Calculated properties

1. β-Si3N4(0001) surface with 6.0 NH2 and 6.0 NH groups per nm², Hf atom (in H4HfN2; bonded to 2 N, and to 4 N of the surface) of the adsorbed product of the step N-H* + N-Hf(NH2)3* → (N)2Hf(NH2)2* + NH3 (earlier: HfCl4 binds at N-H and loses Cl as HCl, then NH3 replaces the grafted group's Cl with NH2, releasing HCl (three times)), surface concentration Γ = 0.67 nm⁻²: PBEsol ΔSCF on r²SCAN+rVV10 geometries (remark: not checked against measurements; the product may have lower forms; less sure for a transition metal in a compound) Hf 4f7/2 binding energy shift relative to Hf bonded to 4 Cl in gas-phase HfCl4 -4.81 eV
2. hydroxylated α-Al2O3(0001), with 15.3 bridging OH per nm², Hf atom (in Cl3Hf; bonded to 3 Cl, and to 3 O of the surface) of the adsorbed product of the step O-H* + HfCl4 → O-HfCl3* + HCl, coverage 0.73 per nm²: r²SCAN ΔSCF on r²SCAN+rVV10 geometries (remark: not checked against measurements; the product may have lower forms; less sure for a transition metal in a compound) Hf 4f7/2 binding energy shift relative to Hf bonded to 4 Cl in gas-phase HfCl4 -3.18 eV, initial-state Hf 4f7/2 chemical shift referenced to Hf bonded to 4 Cl atoms in the free HfCl4 molecule -2.29 eV, screening term in ΔEB(Hf 4f7/2) relative to Hf bound to 4 Cl in HfCl4(g) -0.89 eV
3. bare monoclinic ZrO2(-111), Hf atom (bonded to 4 N, and to 2 O of the surface) of intact adsorbed Hf(NMe2)4, coverage 0.75 per nm²: PBEsol ΔSCF on r²SCAN+rVV10 geometries (remark: not checked against measurements; less sure for a transition metal in a compound) XPS chemical shift of Hf 4f7/2 with respect to Hf bonded to 4 N in TDMAHf vapor 0.23 eV
4. hydroxylated monoclinic HfO2(-111), with 2.3 terminal OH and 2.3 bridging OH per nm², surface Hf atom (bonded to 6 O, and to N of the adsorbate; 1.8 Å below the adsorbate-free surface's top heavy atom; one of 2 alike) beside the adsorbed product of the step O-Hf(C5H5)(NMe2)2* + O3 → O-Hf(NMe2)2(C5H5O3)* (earlier: HfCp(NMe2)3 binds at O-H and loses NMe2 as HNMe2), coverage 0.76 per nm²: r²SCAN ΔSCF on r²SCAN+rVV10 geometries (remark: its lab check passed, but had no case like this; the product may have lower forms; less sure for a transition metal in a compound) Hf 4f7/2 BE shift from the substrate signal -0.02 eV, initial-state term of ΔEB(Hf 4f7/2) relative to the substrate line 0.00 eV, final-state contribution to the Hf 4f7/2 core-level shift relative to the substrate peak -0.02 eV
5. hydroxylated α-cristobalite SiO2(101) (single silanols, 4.9 OH/nm²), Hf atom (in Cl3H2HfO3Si; bonded to 3 O, and to 2 O of the surface) of the adsorbed product of the step Hf-O-H* + SiCl4 → Hf-O-SiCl3* + HCl (earlier: HfCl4 binds at O-H and loses Cl as HCl, then H2O replaces the grafted group's Cl with OH, releasing HCl (three times)), surface concentration Γ = 0.61 nm⁻²: PBEsol ΔSCF on r²SCAN+rVV10 geometries (remark: not checked against measurements; the product may have lower forms; less sure for a transition metal in a compound) Hf 4f7/2 binding energy shift relative to Hf bonded to 4 Cl in gas-phase HfCl4 -1.28 eV
6. clean C54 TiSi2(001) surface, Hf atom (bonded to 4 Cl, and to 2 Si and 2 Ti of the surface) of intact adsorbed HfCl4, surface concentration Γ = 0.64 nm⁻²: RPBE ΔSCF on r²SCAN+rVV10 geometries (remark: not checked against measurements; the thin slab distorts; the surface is metastable, as it has a lower form; partly dissociated, with a bond stretched by over 18%; less sure for a transition metal in a compound) Hf 4f7/2 binding energy shift relative to Hf bonded to 4 Cl in gas-phase HfCl4, with the work function of the adsorbate-free surface added -5.09 eV
7. bare Si(100), with buckled dimers (p(2×2)), Hf atom (bonded to 4 Cl, and to 2 Si of the surface) of intact adsorbed HfCl4, coverage 0.85 per nm²: HSE06 ΔSCF on r²SCAN+rVV10 geometries (remark: not checked against measurements; at best metastable, as a reacted form is lower; less sure, as electrons probably drifted into a level that the hole pulls down; less sure for a transition metal in a compound) Hf 4f7/2 binding energy shift relative to Hf bonded to 4 Cl in gas-phase HfCl4 -2.02 eV
8. Ru(0001), with a quarter layer of O in hcp hollows (2×2), Hf atom (bonded to 4 Br, and to O and 2 Ru of the surface) of intact adsorbed HfBr4, coverage 0.99 per nm²: RPBE ΔSCF on r²SCAN+rVV10 geometries (remark: not checked against measurements; partly dissociated, with a bond stretched by over 18%; a bond of the surface opens; less sure for a transition metal in a compound) Hf 4f7/2 binding energy shift relative to Hf bonded to 4 Br in gas-phase HfBr4, with the work function of the adsorbate-free surface added -2.84 eV